## bare rutile TiO2(110), ordered monolayer of the carboxylic acid C5H10O2 (R-COOH → RCOO* + H*, R = butyl, H* on a surface anion)
optB88-vdW on rev-vdW-DF2 geometries results
remark: not checked against measurements; sensitive to the slab's thickness; a small difference, which magnifies errors; at one density or more, protons moved, so the layer isn't quite the equation's product
reaction energy per added molecule (on going from 2.61 to 3.49 per nm², negative if favourable): -1.5 eV

## Ni-Al compound Ni$_3$Al [Pm$\bar{3}$m, no. 221], interstitial S atom, under 1 bar each of H2S and H2, if no compound forms
r²SCAN results
remark: not checked against measurements; run without spin, though r2SCAN would give the crystal moments
log10 of the solubility in S atoms per host atom (100 °C): -23.4
log10 of the solubility in S atoms per host atom (400 °C): -14.6
log10 of the solubility in S atoms per host atom (800 °C): -10.4

## Si(100)-(2×1):H, one H per surface dimer atom, reaction Si-H* + Mn(EtCp)2 → Si-Mn(EtCp)* + EtCpH (ligand exchange on a hydrogen-ended surface), 1.18 nm² cell
rev-vdW-DF2//r²SCAN+rVV10 results
remark: not checked against measurements; a higher saddle may lie on the way; a spin crossing wasn't calculated; its electronic state is in doubt; the path was followed in a higher electronic state; the saddle covers only a later part of the step
activation barrier (from the adsorbed state): 1.02 eV
overall barrier (largest rise from any state to a later one, desorption included): 1.84 eV

## indium gallium zinc oxide InGaZnO$_4$ [P2/m, no. 10], Li-Sn pair (Li$_\text{Zn}$–Sn$_\text{Ga}$), Ga and Zn ordered in rows, charge +1, spin 1/2, about C1 symmetry, nucleus: Sn with 5 O at 1.96 to 2.08 Å, part of the defect, 4.14 Å from the atom with the most spin
r²SCAN on HSE06 geometries results
remark: the isotropic part lacks core polarization
isotropic ¹¹⁹Sn hyperfine coupling a: 13.6 MHz
axial ¹¹⁹Sn hyperfine coupling b (A∥ = a + 2b): -0.36 MHz

## baddeleyite-type HfO$_2$, Ba-Nb pair (Ba$_\text{Hf}$–Nb$_\text{Hf}$), in its lowest form at each charge
r²SCAN results
remark: not checked against measurements
lowest principal value of the elastic dipole (positive if it expands the crystal) (charge -1, Fermi level at the valence band top): 12.6 eV
middle principal value of the elastic dipole (positive if it expands the crystal) (charge -1, Fermi level at the valence band top): 23.7 eV
highest principal value of the elastic dipole (positive if it expands the crystal) (charge -1, Fermi level at the valence band top): 31.7 eV

## 2H-WSe$_2$ (P63/mmc) doped on the Se site to Br/(Br + Se) = 6.25% (2.0×10²¹ cm⁻³), bulk layered crystal, periodic array of neutral dopants, at the undoped r2SCAN+rVV10 lattice, site symmetry 3m
r²SCAN+rVV10 results
remark: not checked against measurements
mean nearest-neighbor distance of Br: 2.648 Å
displacement of Br from the lattice site: 0.10 Å
mean nearest-neighbor distance of the replaced atom in the undoped host: 2.533 Å

## SiO$_2$(101) (α-cristobalite, 4.9 single silanols/nm²), band of the scissor of CH2 bonded to C and N (mixed with the antisymmetric deformation of CH3 bonded to C; 5 modes per cell) at the reacting site after the step O-H* + Hf(NEt2)4 → O-Hf(NEt2)3* + HNEt2, 1.6 nm² cell
GGA-PBEsol results
remark: not checked against measurements; the product may have lower forms
infrared intensity (per cell, field normal to the surface): 4.7 km/mol

## TS for N hopping inward at the stepped Ru(10$\bar{1}$5) face, 1.0 N atoms/nm², between its most stable site up to 2.15 Å deep and that 2.15 to 4.3 Å deep
rev-vdW-DF2 results
vibrational frequency of N in the fixed host (lower of two modes across the path): 707 cm⁻¹
vibrational frequency of N in the fixed host (higher of two modes across the path): 780 cm⁻¹

## near-interface interstitial O atom in the Al$_2$SiO$_5$-on-GaN(0001) stack, 0.4 Å into the amorphous Al2SiO5 from interface 2, the N face, (000-1), of GaN against Al2SiO5, bonded to 1 H + 1 N at charge 0, bonded to 2 Al at charge -2
r²SCAN results
remark: one site in one model; includes a wider rearrangement of the stack; the defect moves or rebonds away from this site; the same calculation in HSE06 missed its lab check
effective correlation energy U (charge -1): 0.03 eV

## Ga-Zn-O in the amorphous phase (Ga:Zn at. ratio 1:2), O atom (bonded to 2 Ga and 1 Zn; 2.43 Å from the defect) at an O vacancy holding two H (charge +2; as one H on metal and a hydroxyl; the missing O was bonded to 1 Ga and 3 Zn; nearest metals Ga at 1.7 Å, Zn at 2.1 Å, Zn at 2.3 Å, Zn at 2.9 Å and Ga at 3.4 Å)
r²SCAN results
remark: such values missed their lab check; a learned potential made the glass
quadrupole coupling C_Q of ¹⁷O: 5.57 MHz
field-gradient asymmetry η: 0.30

## gas-phase ligand exchange Ru(Me-amd)2(CO)2 + SiH2I2 → Ru(Me-amd)I(CO)2 + SiH2IN(C(CH3)(NCH3))(CH3), Me-amd: N,N'-dimethylacetamidinate
ωB97X-D3(BJ) (ωB97X-V for some structures) results
reaction entropy at 298 K and 1 bar: 18.0 J/(mol K)
zero-point contribution to the reaction enthalpy: 2.1 kJ/mol

## hexagonal La2O3 [P-3m1], Co on La's site
DD-RSH-CAM results
remark: less sure for a partly filled d or f shell; r2SCAN misplaces the host's 4f levels; the host's gap may be too wide; this method missed its lab check
transition level above valence band (+3/0): 1.74 eV
transition level below conduction band (+3/0): 4.49 eV
transition level above valence band (0/-1): 2.70 eV
transition level below conduction band (0/-1): 3.53 eV
transition level above valence band (-1/-4): 5.69 eV
transition level below conduction band (-1/-4): 0.54 eV

## wurtzite GaN [P63mc], Li on Ga's site next to Zn on Ga's site, net spin 1 μB at charge -2 and 0 μB at charge -3
DD-r²SCAN results
remark: the pair isn't bound at some charges; such values missed their lab check
relaxation energy (charge -2, from the geometry of charge -3): 0.66 eV
Huang Rhys factor (charge -2, from the geometry of charge -3): 16
effective phonon energy (charge -2, along the -2/-3 configuration coordinate): 37 meV
relaxation energy (charge -3, from the geometry of charge -2): 0.76 eV
Huang Rhys factor (charge -3, from the geometry of charge -2): 16
effective phonon energy (charge -3, along the -2/-3 configuration coordinate): 43 meV

## non-crystalline In–Ga–Zn oxide with [In]:[Ga]:[Zn] = 4:1:1, Ga atom (bonded to 4 O at 1.83 to 1.94 Å), defect-free, quenched sample 6
HSE06 on r²SCAN geometries results
remark: such values missed their lab check; a learned potential made the glass; the sign means little, as η is near 1
quadrupole coupling C_Q of ⁷¹Ga: 17.4 MHz

## reaction Si2H6* → SiH3SiH2* + H* on Si-terminated MnP-type RhSi(011) (axes b < a < c) precovered with 4.4 CH2CHCH2 per nm², 1.58 nm² cell
optB88-vdW//rev-vdW-DF2 results
remark: the same calculation in rev-vdW-DF2 missed its lab check on clean surfaces' barriers; the layer rearranges into a higher form than its reference, and a lower one may exist; the barrier may be too high, as the path starts above the reactants' lowest state; the saddle is mainly another motion than the bond's breaking
reverse activation barrier from the separately adsorbed products: 1.76 eV

## the reaction SiH3CH3* → SiH2CH3* + H* on Co/Si-terminated CoSi(100) precovered with 0.6 iPr-dad per nm², 1.56 nm² cell, iPr-dad: 1,4-diisopropyl-1,4-diazabutadiene
r²SCAN+rVV10//rev-vdW-DF2 results
remark: the same calculation in rev-vdW-DF2 missed its lab check on clean surfaces' barriers; the energy of spin polarization is rev-vdW-DF2's; the slab's lower magnetic state isn't used
reverse activation barrier from the separately adsorbed products: 0.92 eV

## reaction Ti(CH3CH(CH3)O)2* → Ti(CH3CH(CH3)O)(CH3C(CH3)O)* + H* on Si/Ti-terminated C54-TiSi2(131) (axes a < b < c)
r²SCAN+rVV10//rev-vdW-DF2 results
remark: this method puts whole depositions too far uphill
reaction energy (each species adsorbed separately): 0.45 eV

## TaAs [I41md], free-standing 0.59 nm thick (001) film, 4 atomic layers, unlike faces with the top one Ta-terminated, with 8.4 O atoms/nm² adsorbed in an ordered layer on the top face, 300 K, current along the less conductive in-plane <100> axis
r²SCAN results
remark: not checked against measurements; for the clean film: magnetic here, unlike the bulk, perhaps spuriously
ratio to the clean film's ballistic conductance (along the same crystal direction): 0.597

## Si vacancy near the SiO$_2$ interface on both polar faces of 4H-SiC (model 4), 6.4 Å into the 4H-SiC from interface 2, the C face, (000-1), of 4H-SiC against SiO2, at a site bonded to 4 C
TASK results
remark: one site in one model; a metastable level in HSE06; the defect moves or rebonds away from this site; the same calculation in HSE06 missed its lab check
transition level above valence band of 4H-SiC (+1/-1): 1.37 eV

## cadmium telluride CdTe, Na-vacancy pair (Na$_\text{Cd}$–v$_\text{Te}$), charge +1
r²SCAN results
Bader charge of Te (mean over 3 atoms 3.7 Å from the defect's centre): -0.74 e
Bader charge of Cd (mean over 3 atoms 4.2 Å from the defect's centre): 0.56 e
Bader charge of Te (mean over 2 atoms 4.9 Å from the defect's centre): -0.60 e
Bader charge of Cd (mean over 6 atoms 4.9 Å from the defect's centre): 0.60 e
Bader charge of Te (mean over 3 atoms 5.8 Å from the defect's centre): -0.60 e

## gaseous RuF3, name: ruthenium trifluoride
binary-encounter-Bethe (BEB) theory on G0W0 levels//ωB97X-D3(BJ) results
remark: not checked against measurements
electron-impact ionization rate coefficient (Maxwellian electrons, kT = 2 eV): 6.8e-17 m³/s
electron-impact ionization rate coefficient (Maxwellian electrons, kT = 3 eV): 7.9e-16 m³/s
electron-impact ionization rate coefficient (Maxwellian electrons, kT = 5 eV): 6.8e-15 m³/s
electron-impact ionization rate coefficient (Maxwellian electrons, kT = 10 eV): 4.4e-14 m³/s

## the reaction CH3CH2I* → C2H5* + I* on Ir(111) precovered with 1.9 (EtCp) per nm², 1.61 nm² cell
rev-vdW-DF2 results
remark: this method missed its lab check on clean surfaces' barriers; any barrier to entering the layer is left out; further bonds break past the saddle
energy of the transition state relative to the gas-phase reactant: -0.58 eV

## freestanding rutile-type TiO$_2$ (P42/mnm) nanosheet with (110) faces and a thickness of 6 cation layers, 2×1 cell, bare, doped with 2 Sm for Ti and 1 O vacancy per 38 Å² cell, dopants in the second cation layer
r²SCAN on r²SCAN+rVV10 geometries results
remark: not checked against measurements
solution energy (taking up bixbyite Sm2O3 and giving off rutile TiO2): 0.442 eV per Sm
change on doping in the vacuum-level step (face near the dopants minus far face): 0.29 eV

## unsupported 6-cation-layer (001) slab cleaved from ferroelectric o-Hf$_{0.5}$Zr$_{0.5}$O$_2$ (Pca21), polar axis c, Hf and Zr in alternate planes, with 2 × (O replaced by NH) on each face per 26 Å² cell, faces named by its polarization as cut
LDA on r²SCAN+rVV10 geometries results
remark: not checked against measurements; the film left that phase as it relaxed, and what it became depends on the search; rough, as the bare film leaves this phase
energy change from the bare film (per O replaced by NH, taking up NH3 and giving off H2O, negative if favorable): 0.923 eV

## SiH2Cl adsorbed on Ru/Si-terminated CsCl-type RuSi(110) precovered with 3.1 PF3 per nm², 0.97 nm² cell
optB88-vdW//rev-vdW-DF2 results
remark: the same calculation in rev-vdW-DF2 missed its lab check on clean surfaces
formation energy (against SiH4(g), HCl(g) and H2(g)): -1.98 eV
change in adsorption energy from the clean surface (positive if weaker): 0.16 eV

## gas-phase ion-pair formation e⁻ + In(OH)(Me-amd)2 → In(OH)(Me-amd)⁺ + Me-amd⁻ + e⁻, Me-amd: N,N'-dimethylacetamidinato
ωB97M-V//ωB97X-D3(BJ) results
remark: not checked against measurements
thermochemical threshold energy at 0 K: 7.74 eV

## bixbyite In$_2$O$_3$, Tc substituting for In, charge +2, spin 1, on the In site with 6 O at a mean 2.19 Å, about C2 symmetry, nucleus: In with 6 O at 2.12 to 2.31 Å, 3.38 Å from the atom with the most spin, mean of 2 alike
r²SCAN on HSE06 geometries results
quadrupole coupling eQVzz/h of ¹¹⁵In: 125 MHz
net spin on the atom (in its Voronoi cell): 0.009 electrons

## aluminum nitride AlN, Re substituting for Al, net spin 1 μB at charge +3 and 2 μB at charge +2
r²SCAN results
remark: such values missed their lab check
emission width at 0 K (electron capture at charge +3): 0.55 eV

## tantalum nitride Ta$_2$N [P$\bar{3}$1m, no. 162], Ga impurity, rich limits set by the pure elements or spontaneous vacancies, ignoring other compounds
PBEsol on r²SCAN geometries results
remark: the same calculation in r2SCAN missed its lab check
equilibrium activation energy of diffusion by Ta vacancies, from its most stable site (Ta-rich): 6.05 eV
equilibrium activation energy of diffusion by Ta vacancies, from its most stable site (N-rich): 4.46 eV

## ferroelectric LiTaO3 [R3c], Sr on Li's site
r²SCAN results
remark: this charge state isn't settled
distance from the Sr atom to its nearest neighbour, O (charge 0): 2.26 Å
displacement of the Sr atom from the lattice site (charge 0): 0.45 Å

## Zn atom dissolved interstitially in amorphous SrTiO$_3$, charge +2, mean over cells
r²SCAN results
remark: a learned potential made the glass
Bader charge of Zn (at the transition state of migration): 1.28 e
net spin moment (at the transition state of migration): 0.0 μB
distance from Zn to its nearest atom (at the transition state of migration): 1.88 Å
strain energy of the glass (at the transition state of migration): 4.00 eV

## Ga-Zn-O in the amorphous phase (Ga:Zn at. ratio 2:1), O atom (bonded to 2 Ga and 1 Zn; 2.89 Å from the defect) at an O vacancy holding two H (charge 0; as two H on metals; the missing O was bonded to 2 Ga and 1 Zn; nearest metals Ga at 1.7 Å, Zn at 1.8 Å, Ga at 2.1 Å, Ga at 3.0 Å and Ga at 3.3 Å)
r²SCAN results
remark: not checked against measurements; a learned potential made the glass; with the core hole its sign may differ
initial-state O 1s binding-energy shift (relative to its element's mean in the defect-free film): -0.04 eV
initial-state O 1s binding-energy shift (relative to the same atom without the defect): -0.04 eV